Calculated properties

PBEsol gives PdAu₂In₄ (P1̄, #2) a N(E) within ~0.4 eV of EF of 0.333 states/eV per atom. r2SCAN predicts that IrPb₄ (P4/nbm, #125) has a N(E) within ~0.4 eV of EF of 0.460 states/eV per atom. HSE06+D3(BJ) predicts that Taᵢ× in Zr₂TaSe₅Te (P1, #1) (36-atom host supercell) has a N(E) within ~0.4 eV of EF of 0.315 states/eV per atom. vdW-DF3-opt1 predicts that Nᵢ× in V₂Pd (Fd3̄m, #227) (24-atom host supercell) has a N(E) within ~0.4 eV of EF of 0.934 states/eV per atom. PBEsol predicts that Mn_Ta in Ta₂V₃Ni (R3̄m, #166) (1 in every 8 substituted) has a N(E) within ~0.4 eV of EF of 1.118 states/eV per atom, a degree of spin polarisation around EF of -1.28 %, a net spin magnetic moment per cell of 2.518 μB and a maximum atom-resolved spin moment of 2.753 μB. rev-vdW-DF2 predicts that Zr_Al in WAl₁₂ (Im3̄, #204) (1 in every 24 substituted) has a N(E) within ~0.4 eV of EF of 0.383 states/eV per atom. rev-vdW-DF2 predicts that BaNi2SnSb (P4/nmm) has a N(E) within ~0.4 eV of EF of 0.734 states/eV per atom. LDA predicts that VPd₁₄Al (P4/mmm, #123) has a N(E) within ~0.4 eV of EF of 1.141 states/eV per atom. GAM predicts that Cl_O (next to 1 Ni) in NiBi₂O₆ (P4₂/mnm, #136) (1 in every 24 substituted) has a N(E) within ~0.4 eV of EF of 0.295 states/eV per atom, a degree of spin polarisation around EF of -60.17 %, a net spin magnetic moment per cell of 7.837 μB and a maximum atom-resolved spin moment of 1.492 μB. LDA gives Pb substituting for Si in CaAl2Si2 (P63/mmc) (1 in 12) a N(E) within ~0.4 eV of EF of 0.208 states/eV per atom. PBEsol gives Sc2RuZn2 (I4/mmm) a N(E) within ~0.4 eV of EF of 0.395 states/eV per atom. HSE06 predicts that V_K× (9-fold site) in ordered Cs₁.₅Rb₀.₅KBi (P3m1, #156) (32-atom host supercell) has a N(E) within ~0.4 eV of EF of 0.986 states/eV per atom. WC gives a neutral Sr-on-Al antisite (site 1 of 3) in Sr2Zn3InAl4 (P-4m2) (30-atom cell) a N(E) within ~0.4 eV of EF of 0.368 states/eV per atom. SG4 gives Bi_W (site 1 of 3) in Ta₃W₃Mo (Cm, #8) (1 in every 12 substituted) a N(E) within ~0.4 eV of EF of 0.681 states/eV per atom. LDA predicts that Y₃Te₂S₂ (P1̄, #2) has a N(E) within ~0.4 eV of EF of 0.261 states/eV per atom. rev-vdW-DF2 predicts that Mg₃Zr₄ (P6₃/m, #176) has a N(E) within ~0.4 eV of EF of 0.900 states/eV per atom.